First-principles data

r2SCAN+D3(BJ) gives C26H16 (P-1) a lowest optical-branch frequency at the BZ center (negative for an imaginary mode) of 41.25 cm⁻¹.
PBE0-1/3 gives C6H20Cl2N2O10 (C2/c, monoclinic) (at 1.5 GPa) a theoretical band gap of 9.51 eV.
Experimentally, MoSe2 (P63/mmc) at ambient pressure has a smallest direct gap of 1.55 eV (single crystal, 300 K, A exciton transition energy, exciton binding not added, piezoreflectance). DD-RSH-CAM predicts that MoSe2 (molybdenum diselenide) (P-6m2, hexagonal) (at 1 GPa) has a theoretical minimum direct band gap of 2.061 eV and a median photon energy of the optical transitions of 4.513 eV.
AM05 predicts that Mn2O3 (manganese(III) oxide) (Ia-3, cubic) has a magnetic moment of 1.60 μB per atom.
DFT-HSE06 predicts that CuAlSiTe4 (I-4, tetragonal) ((001) biaxial strain, ε∥ = -3%, ε⊥ = 0) has an average nearest-neighbor distance of 2.533 Å, a minimum distance from Si to its nearest neighbors of 2.513 Å and a longest center-to-vertex distance in the Si coordination polyhedron of 2.513 Å.
TPSS gives ZrTaCrC (P-6m2, hexagonal) (remark: doubtful: it includes the strain energy of another functional's geometry) a formation energy of -0.05 eV/atom.
DFT-PBEsol gives LaPS (Pnma, orthorhombic) (uniaxial strain ε = +1.5% along [100]) a ΔE vs. the undeformed cell of 1.993 meV per atom and a uniaxial stress (+ tensile, − compressive) of 1.940 GPa.
DFT-HSE06 predicts that Sn2VMo2S10 (P-3m1, trigonal) has a magnetic moment of 0.09 μB per atom.